{"formula": "the gas-phase ligand exchange MoO2F2 + AlH(CH3)2 → MoH(O)2F + Al(CH3)2F", "xc": "r2SCAN-D4//ωB97X-D3(BJ)", "remark": "not checked against measurements", "singlet TS enthalpy at 298 K with respect to the isolated reactants (step 2 of 2) [kJ/mol]": -108.8}
{"formula": "dual cation-doped m-ZrO₂ (P21/c) with Gd on 3.12% and Ga on 3.12% of cation sites and charge-compensating vacancies on 1.56% of O sites", "case": "fully relaxed, single Zr₃₀GdGaO₆₃ SQS", "xc": "r2SCAN+rVV10", "density [g/cm3]": 5.861, "effective IR-active phonon frequency [cm^-1]": 341}
{"formula": "P42/nmc tetragonal HfO₂, Gd on 12.5% of cation sites, compensating O vacancies on 3.12% of O sites", "case": "fully relaxed, single Hf₂₈Gd₄O₆₂ SQS", "xc": "r2SCAN+rVV10", "remark": "the tetragonal cell is distorted, and is tetragonal only on average; the cell is held, and may deform if free", "mean Z* of Gd [e]": 4.02, "mean Z* of Hf [e]": 5.20, "mean Z* of O [e]": -2.61}
{"formula": "beta-trisilicon tetranitride", "case": "N self-interstitial (Nᵢ), total magnetic moment 1 μB for q = -2 and 0 μB for q = -3, metastable configuration at q = -2", "xc": "HISS + one-dimensional multiphonon theory with HSE06 coupling", "remark": "one charge is never the lowest (negative U); an unsure charge correction; from an extrapolated curve; other routes probably dominate; such values missed their lab check badly, and real capture can be far faster", "direct NMP hole capture cross section, 300 K, charge state -3 [cm²]": 1.1e-18}
{"formula": "non-polar orthorhombic (Pbcn) HfO2 with Zr on 25% of the cation sites, with the dopants filling adjacent cation planes in turn, normal to the polar phase's b axis", "case": "supercell of Hf₂₄Zr₈O₆₄, σij = 0 for all components", "xc": "r2SCAN+rVV10", "mean net Bader charge of Zr [e]": 2.71, "mean net Bader charge of Hf [e]": 2.74, "mean net Bader charge of O [e]": -1.37}
{"formula": "gaseous SbF5", "case": "name: antimony pentafluoride", "xc": "r2SCAN-D4//ωB97X-D3(BJ)", "remark": "not checked against measurements", "ionisation energy (vertical) [eV]": 14.06, "adiabatic IP [eV]": 13.84, "EA_vert [eV]": 1.67, "EA (adiabatic) [eV]": 3.28, "first VDE of the corresponding monoanion [eV]": 4.50}
{"formula": "Sc-substituted wurtzite GaN (8.33% cation-site substitution)", "case": "(0001) epitaxial film, -2% biaxial strain, alloy modeled by one Ga₄₄Sc₄N₄₈ SQS, polarization reversal of 48 formula units along the lowest path found without constraints", "xc": "DFT (r2SCAN)", "remark": "not checked against measurements", "transition-state energy for polarization switching, relative to the initial polar state [meV per formula unit]": 112.9}
{"formula": "polar orthorhombic (Pca21) HfO2 with Y on 6.25% of the cation sites and F on 3.12% of the anion sites", "case": "stress-free, one quasi-random Hf30Y2O62F2 cell, uniform polarization reversal through the tetragonal structure", "xc": "DFT (r2SCAN)", "remark": "the same calculation in r2SCAN+rVV10 missed its lab check; the tetragonal structure is distorted; real films switch at far lower fields", "Ec,int from the path's maximum slope, forward direction [MV/cm]": 17.6, "intrinsic coercive field from the maximum slope of the switching path, backward [MV/cm]": 15.9}